{"formula": "Fr3ZnF6", "sg": "#225", "xc": "r²SCAN", "net magnetization [μ_B/atom]": 0.10}
{"formula": "La2In", "sg": "#187", "xc": "r²SCAN", "net magnetization [μ_B/atom]": 0.00}
{"formula": "Mg2Ni5AlB2", "sg": "#127", "xc": "r²SCAN", "net magnetization [μ_B/atom]": 0.04}
{"formula": "CeGdOs2P2O2", "sg": "P4mm", "xc": "r²SCAN", "net magnetization [μ_B/atom]": 0.79}
{"formula": "Na5Ce3Te8", "sg": "R-3m", "xc": "r2SCAN+rVV10", "net magnetization [μ_B/atom]": 0.00}
{"formula": "Mn3FeSe6", "sg": "#146", "xc": "r²SCAN", "net magnetization [μ_B/atom]": 0.70}
{"formula": "BiTiSe2", "sg": "P2/c", "xc": "r²SCAN", "net magnetization [μ_B/atom]": 0.00}
{"formula": "SrIr2Sb2", "sg": "#129", "xc": "r²SCAN", "net magnetization [μ_B/atom]": 0.05}
{"formula": "HfCoIrZn", "sg": "#216", "xc": "r²SCAN", "net magnetization [μ_B/atom]": 0.00}
{"formula": "CaScMo2O8", "sg": "#82", "xc": "r2SCAN+U", "net magnetization [μ_B/atom]": 0.00}
{"formula": "MnRuSn4", "sg": "#140", "xc": "r²SCAN", "net magnetization [μ_B/atom]": 0.00}
{"formula": "Cu2MnCl4", "sg": "#65", "xc": "r2SCAN+U", "net magnetization [μ_B/atom]": 0.00}
{"formula": "Ba4MnTaO8", "sg": "Cmmm", "xc": "r2SCAN+U", "net magnetization [μ_B/atom]": 0.00}
{"formula": "NiSCl", "sg": "#59", "xc": "r2SCAN+rVV10", "net magnetization [μ_B/atom]": 0.00}
{"formula": "Ba6PdPt", "sg": "#163", "xc": "r²SCAN", "net magnetization [μ_B/atom]": 0.08}
{"formula": "Mn2I3Br3", "sg": "#6", "xc": "r2SCAN+U+rVV10", "net magnetization [μ_B/atom]": 1.06}
{"formula": "Sc6Fe2Si", "sg": "#71", "xc": "r²SCAN", "net magnetization [μ_B/atom]": 0.19}
{"formula": "K3CoCl5", "sg": "#140", "xc": "r2SCAN+U+rVV10", "net magnetization [μ_B/atom]": 0.00}
{"formula": "CrMnFe14", "sg": "#65", "xc": "r²SCAN", "net magnetization [μ_B/atom]": 2.28}
{"formula": "CaEu2Al2Ge4", "sg": "#12", "xc": "r²SCAN", "net magnetization [μ_B/atom]": 1.56}
{"formula": "Mg2Co5NiB2", "sg": "#127", "xc": "r²SCAN", "net magnetization [μ_B/atom]": 0.41}
{"formula": "Y4MnOSe6", "sg": "#186", "xc": "r²SCAN", "net magnetization [μ_B/atom]": 0.00}
{"formula": "Bi2MgFeO6", "sg": "#146", "xc": "r2SCAN+U", "net magnetization [μ_B/atom]": 0.00}
{"formula": "Rb2Sc2PaS6", "sg": "C2/m", "xc": "r2SCAN+rVV10", "net magnetization [μ_B/atom]": 0.09}
{"formula": "Li2CeAmMo4O16", "sg": "#81", "xc": "r2SCAN+U", "net magnetization [μ_B/atom]": 0.29}
{"formula": "Sc3AgZn2", "sg": "P4/mmm", "xc": "r²SCAN", "net magnetization [μ_B/atom]": 0.00}
{"formula": "Sc3HfZn2", "sg": "#123", "xc": "r²SCAN", "net magnetization [μ_B/atom]": 0.00}
{"formula": "KAg2F4", "sg": "#15", "xc": "r²SCAN", "net magnetization [μ_B/atom]": 0.00}
{"formula": "NiFeSe4", "sg": "C2/m", "xc": "r2SCAN+rVV10", "net magnetization [μ_B/atom]": 0.00}
{"formula": "NbFe2Ni8", "sg": "#12", "xc": "r²SCAN", "net magnetization [μ_B/atom]": 0.87}
{"formula": "Y4ScAg3", "sg": "#47", "xc": "r²SCAN", "net magnetization [μ_B/atom]": 0.05}
{"formula": "Ca5GaAl2", "sg": "I4/mcm", "xc": "r²SCAN", "net magnetization [μ_B/atom]": 0.02}